Calculated properties

With PBEsol ΔSCF on r²SCAN geometries, we obtain for a Hf atom (bonded to 6 O at 2.05 to 2.23 Å and 1 N at 2.17 Å; bonded to the added N; 2.7 Å into the monoclinic HfO2(001) from the electrode's outer plane) at interstitial N (1.4 Å outside the electrode's outer plane) in a stack of TiN(111)/m-HfO2(001)/TiN(111) stack (remark: atoms' shifts narrowly missed their lab check; one small model of the interface; a final state screened by an electron from the metal, up to 1 eV under the poorly screened one; the oxide's binding energies are probably too high) a Hf 4f core-level shift relative to the free HfF4 molecule (solid BE from E_F, molecular BE from E_vac) of -8.72 eV.

With LAK ΔSCF on r²SCAN geometries, we obtain for a Hf atom (bonded to 4 O at 1.97 to 2.20 Å and 1 C at 2.19 Å; bonded to the added C; 2.9 Å into the monoclinic HfO2(001) from the electrode's outer plane) at C on O's site (2.2 Å into the monoclinic HfO2(001) from the electrode's outer plane) in a stack of m-HfO2(001) between two TaN(001) contacts (remark: atoms' shifts narrowly missed their lab check; one small model of the interface; the stack has a lower, rebuilt form; a final state screened by an electron from the metal, up to 1 eV under the poorly screened one; the oxide's binding energies are probably too high) a Hf 4f core-level shift relative to the free HfF4 molecule (solid BE from E_F, molecular BE from E_vac) of -9.14 eV.

With r²SCAN ΔSCF, we obtain for a Hf atom (bonded to 6 O at 1.99 to 2.63 Å; bonded to the added O; 2.5 Å into the monoclinic HfO2(010) from the electrode's outer plane) at interstitial O (1.5 Å outside the electrode's outer plane) in a stack of m-HfO2(010) between Mo(110) electrodes (remark: atoms' shifts narrowly missed their lab check; one small model of the interface; a final state screened by an electron from the metal, up to 1 eV under the poorly screened one; the oxide's binding energies are probably too high) a Hf 4f core-level shift relative to the free HfF4 molecule (solid BE from E_F, molecular BE from E_vac) of -8.77 eV.